DFT results

At the MACE-MPA-0 (machine-learned potential) level, WRu2Ag (Ama2, no. 40) shows a formation energy of 0.33 eV per atom.
According to optB88-vdW, ScPtPdIn (F-43m, no. 216) has a density of states within about 0.2 eV of the Fermi level of 0.489 states/eV per atom and a mean Fermi velocity of 6.519 10⁵ m/s.
According to PET-OMAD-S (machine-learned potential), Cd2Pb2SeTe3 (R3m, no. 160) (with the lattice vectors of Cd2Hg2SeTe3) (remark: without LO-TO splitting) has a highest zone-center phonon frequency of 201 cm⁻¹.
According to PET-OMat-S (machine-learned potential), ZnZr2N (R3m, no. 160) has an elastic constant C44 of 45.79 GPa, a Poisson's ratio (Hill average) of 0.275, a longitudinal speed of sound in a polycrystal of 5.298 km/s, a transverse speed of sound in a polycrystal of 2.954 km/s and an elastic Debye temperature of 384.8 K.
At the SOGGA11 level, B3N2P (Imm2, no. 44) (under biaxial strain of +1.2% in the (100) plane) shows a calculated smallest direct gap of 0.180 eV.
According to QSGW, MgHgS2 (R-3m, no. 166) (pressure: 4 GPa) has a calculated smallest direct gap of 3.688 eV.
At the rVV10 level, SrYF5 (P-1, no. 2) (remark: doubtful: it includes the strain energy of another functional's geometry) shows a formation energy of -4.05 eV per atom.
At the PBEsol level, In3AlP3As (R3m, no. 160) (with the lattice vectors of In3AlP3Sb) (remark: without LO-TO splitting) shows a highest zone-center phonon frequency of 356 cm⁻¹.
According to SOGGA, hexagonal yttrium disilicide (under uniaxial strain of +0.8% in the [0001] direction) (remark: without LO-TO splitting) has a highest zone-center phonon frequency of 432 cm⁻¹.
At the MACE-MPA-0+D3(BJ) (machine-learned potential) level, SrScAgTe3 (Cmcm, no. 63) shows a formation energy of -1.12 eV per atom.
According to LAK, Sn3Si (P-4m2) has an energy of mixing from Si and Sn in the Fd-3m structure of 143.6 meV/atom.
At the PBEsol level, LiCa3Ru2Ga6 (R3m, no. 160) shows a longitudinal speed of sound in a polycrystal of 5.069 km/s, a transverse speed of sound in a polycrystal of 2.889 km/s and an elastic Debye temperature of 365.6 K.